DFT results

r2SCAN+rVV10 predicts that La (111) (Fm-3m) covered by TaS2 (0001) (P63/mmc), fit 2 has an interfacial work of separation of 2.75 J/m2, a minimum distance across the interface d_min of 2.74 Å and a CPD of 2.68 eV.
r2SCAN meta-GGA gives cubic Mn2WAl [Fm-3m, cubic] a cell volume per atom of 14.3 Å3/atom.
r2SCAN+rVV10 gives the In (101)–monolayer WSSe (Se side down) interface a work of adhesion W_adh for rigid separation of 0.392 J/m2, a vertical distance between the monolayer and the surface of 3.35 Å, a contact work function of 3.90 eV and a change in vacuum level upon adsorption of the 2D material of 0.788 eV.
r2SCAN+rVV10 with HSE06 band edges predicts that I41/a SrMoO4(001) on P63mc GaN(11-20) has a valence band offset E_v(SrMoO4) − E_v(GaN) of -2.26 eV and a conduction band offset E_c(SrMoO4) − E_c(GaN) of -0.273 eV.
HSE06 with spin–orbit coupling predicts that a ZnO/Mg0.375Zn0.625O heterostructure, (10−10) orientation, at the in-plane lattice constant of Al0.5Ga0.5N has a conduction band offset E_c(Mg0.375Zn0.625O) − E_c(ZnO) of 0.463 eV, a theoretical E_g(ZnO) of 2.49 eV and a theoretical E_g(Mg0.375Zn0.625O) of 3.35 eV.
r2SCAN+rVV10 gives CdSe (110) (F-43m) covered by LiF (100) (Fm-3m), fit 2 an interfacial work of separation of 0.180 J/m2, a minimum distance across the interface d_min of 2.47 Å and an interfacial dipole energy of -0.711 eV.
r2SCAN meta-GGA gives tetragonal HfNF [I41md, tetragonal] a cell volume per atom of 15.0 Å3/atom.
r2SCAN+rVV10 gives BAs (110) (F-43m) covered by Pd3Sn (110) (Pm-3m) a minimum distance across the interface d_min of 2.11 Å and an interfacial dipole energy of -0.742 eV.
r2SCAN meta-GGA gives tetragonal Ti2Ni8IrPtAl4 [P4/mmm, tetragonal] a cell volume per atom of 12.1 Å3/atom.
r2SCAN+rVV10 gives Yb (111) (Fm-3m) covered by LaSb (100) (Fm-3m) an interfacial work of separation of 1.40 J/m2 and a minimum distance across the interface d_min of 3.19 Å.
r2SCAN+rVV10 gives Fm-3m Pt(111) on Fm-3m NaBr(100), fit 2 (remark: this method failed a lab check: work of separation) an interfacial work of separation of 0.628 J/m2.
r2SCAN meta-GGA gives orthorhombic ordered Mg0.25Hg0.5Zn0.25S [Pmn21, orthorhombic] a shear modulus of 20 GPa and a Young's modulus of elasticity of 54 GPa.
r2SCAN+rVV10 predicts that Fm-3m Pt(100) on Pm-3m TiRu(100), fit 2 has an interfacial work of separation of 6.06 J/m2, a minimum distance across the interface d_min of 2.47 Å and a CPD of 1.78 eV.
r2SCAN+rVV10 predicts that FeCo (110) (Pm-3m) covered by CrB (010) (Cmcm) has an interfacial work of separation of 5.45 J/m2, a minimum distance across the interface d_min of 2.03 Å and a CPD of 0.0270 eV.
r2SCAN+rVV10 predicts that V3B4 (001) (Immm) covered by YB6 (111) (Pm-3m) has an interfacial work of separation of 3.49 J/m2, a minimum distance across the interface d_min of 1.68 Å and a CPD of -0.0197 eV.
r2SCAN+rVV10 gives CdTe (110) (F-43m) covered by CdS (11-20) (P63mc) an interfacial work of separation of 0.216 J/m2, a minimum distance across the interface d_min of 2.61 Å and an interfacial dipole energy of 0.117 eV.
r2SCAN+rVV10 gives NaBiO3 (0001) (R-3) covered by AlF3 (0001) (R-3c) an interfacial work of separation of 0.173 J/m2, a minimum distance across the interface d_min of 2.45 Å and an interfacial dipole energy of -0.0232 eV.
r2SCAN+rVV10 predicts that P63mc ZnS(10-10) [4H polytype] on Pmn21 Cu2HgSiS4(010) has an interfacial work of separation of 0.554 J/m2, a minimum distance across the interface d_min of 2.28 Å and an interfacial dipole energy of 0.315 eV.
r2SCAN+rVV10 gives Si (100) (Fd-3m) covered by GeO2 (100) (P42/mnm) a minimum distance across the interface d_min of 1.68 Å and an interfacial dipole energy of 1.07 eV.
r2SCAN with hybrid band edges predicts that the La0.6P0.4O1.16N0.5/4H-SiC insulator-semiconductor interface (remark: a learned potential made the glass) has a ΔE_v (barrier for holes from 4H-SiC into La0.6P0.4O1.16N0.5) of 0.633 eV.
r2SCAN meta-GGA predicts that tetragonal Pa2SnO2 [I4/mmm, tetragonal] has a B_0 of 115 GPa.
a dielectric-dependent hybrid with spin–orbit coupling predicts that a β-Ga2O3/β-Al0.75Ga1.25O3 heterostructure, (010) orientation, at the in-plane lattice constant of β-Ga2O3 (remark: this method failed a lab check: barrier for holes) has a valence band offset E_v(β-Ga2O3) − E_v(β-Al0.75Ga1.25O3) of -0.00771 eV.
r2SCAN+rVV10 predicts that La5P4Br [I4/m] has a cell volume per atom of 27.7 Å3/atom.
r2SCAN+rVV10 with HSE06 band edges predicts that AgBr (111) (Fm-3m) on a Sr2PdO3 (001) (Immm) substrate has a valence band offset E_v(AgBr) − E_v(Sr2PdO3) of -0.872 eV and a conduction band offset E_c(AgBr) − E_c(Sr2PdO3) of -0.958 eV.